{"formula": "InAlSn4P2", "sg": "P-6m2", "xc": "vdW-DF2", "remark": "doubtful: it includes the strain energy of another functional's geometry", "formation energy [eV per atom]": 0.31}
{"formula": "SnPbSi6", "sg": "R3m", "xc": "PBE", "formation energy [eV per atom]": 0.23}
{"formula": "YNi2Ge2", "sg": "I4/mmm", "xc": "WC", "remark": "doubtful: it includes the strain energy of another functional's geometry", "formation energy [eV per atom]": -0.74}
{"formula": "Sc4InBAs6", "sg": "P3m1", "xc": "r2SCAN+rVV10", "formation energy [eV per atom]": -0.61}
{"formula": "KBiHf2O6", "sg": "Amm2", "xc": "MACE-MPA-0 (machine-learned potential)", "formation energy [eV per atom]": -2.85}
{"formula": "HgBa2Ca2Pd3O8", "sg": "P4/mmm", "xc": "MACE-MPA-0 (machine-learned potential)", "formation energy [eV per atom]": -1.70}
{"formula": "Ga7AlN8", "sg": "P3m1", "xc": "PW91", "remark": "doubtful: it includes the strain energy of another functional's geometry", "formation energy [eV per atom]": -0.52}
{"formula": "MnFeGe", "sg": "P63/mmc", "xc": "PBEsol", "formation energy [eV per atom]": -0.12}
{"formula": "RuCo2NiSi8", "sg": "R3m", "xc": "LAK", "remark": "doubtful: it includes the strain energy of another functional's geometry", "formation energy [eV per atom]": -0.19}
{"formula": "TiWCo2", "sg": "P4/mmm", "xc": "PBE", "remark": "doubtful: it includes the strain energy of another functional's geometry", "formation energy [eV per atom]": -0.09}
{"formula": "NaLiHg", "sg": "P-6m2", "xc": "RPBE", "formation energy [eV per atom]": -0.23}
{"formula": "LaPbAlNbO6", "sg": "P42/mmc", "xc": "PBE", "formation energy [eV per atom]": -2.52}
{"formula": "KCNTe", "sg": "Pbcm", "xc": "vdW-DF", "formation energy [eV per atom]": -0.36}
{"formula": "Hf2Zr2S3Se5", "case": "sheet", "xc": "LDA", "remark": "doubtful: it includes the strain energy of another functional's geometry", "formation energy [eV per atom]": -1.48}
{"formula": "Sr2HfSnO6", "sg": "I4/m", "xc": "LDA", "formation energy [eV per atom]": -3.24}
{"formula": "Ni3Si", "sg": "Pm-3m", "xc": "PW91", "formation energy [eV per atom]": -0.46, "measured": "formation enthalpy = -35.5 kcal/mol (298 K)"}